DFT results

| crystal | symmetry | case | functional | result |
|---|---|---|---|---|
| SnGeF4 | P21 | - | optB86b-vdW | density 4.47 g/cm³; energy above the convex hull of competing phases 0 meV atom⁻¹ |
| trigonal HgSbO3 | P-31m | - | r²SCAN | net magnetization 0.00 μB per atom |
| boron oxide-II | - | - | r2SCAN+rVV10 | min. optical phonon freq. (Γ point) 297 1/cm; highest zone-centre vibrational frequency including the LO shift 1537 1/cm |
| orthorhombic bismuth selenoiodide | Pnma | - | r2SCAN, of the electrons alone | linear birefringence 0.374; refraction index 2.889 |
| RbTaB6O12 | R-3c | - | r²SCAN | formation energy -2.67 eV per atom |
| åkermanite (dicalcium magnesium disilicate) | - | temperature: 1600 | PET-MAD, by heating in classical dynamics | first structural phase transition temperature (change in average-structure symmetry, MD with a universal MLIP) 150 K |
| MgNiZnSi | P63mc | - | r²SCAN | intrinsic resistivity at 300 K 13.0 μΩ-cm |
| K2TiGeSe4 | I-42m | - | the Bethe-Salpeter equation (on r2SCAN's bands) | BSE binding energy of the lowest singlet exciton 0.727 eV; energy of the first bright exciton relative to the lowest singlet exciton 125 meV; energy spacing from the lowest singlet exciton (S_1) to the first nondark one 125 meV; total oscillator strength f_tot of the first bright exciton 2.80 per nm³; lowest bright exciton oscillator strength for optimally polarised light 8.4 per nm³; singlet–triplet exchange splitting of the lowest exciton 109.6 meV |
| cubic Li6NBr2F | Fm-3m | - | the Bethe-Salpeter equation (on r2SCAN's bands) | BSE binding energy of the lowest singlet exciton 0.457 eV; energy of the first bright exciton relative to the lowest singlet exciton 0.000 meV; total oscillator strength f_tot of the first bright exciton 1.32 per nm³; singlet–triplet exchange splitting of the lowest exciton 39.6 meV |
| tetragonal PaGeAs | P4/nmm | - | r²SCAN | energy above the convex hull of competing phases 16 meV atom⁻¹; DOS at the Fermi level 0.46 per eV per atom |
| orthorhombic Cr2Se2IBr | Pmmm | - | HSE06 | calculated energy gap 0.61 eV |
| trigonal TaNbC | P3m1 | - | r²SCAN | intrinsic resistivity at 300 K 18.8 μΩ-cm |